Calculated properties

Within rev-vdW-DF2, CH$_2$CH$_2$OH_ads on tungsten (110) is found to have a shortest C–W bond length between adsorbate and surface of 2.29 Å, a shortest H–W bond length between adsorbate and surface of 2.10 Å, a shortest O–W bond length between adsorbate and surface of 2.21 Å, a max. C-H bond length (adsorbate) of 1.15 Å, an adsorbate C–C bond length of 1.52 Å and a length of the C–O bond in the adsorbed state of 1.47 Å.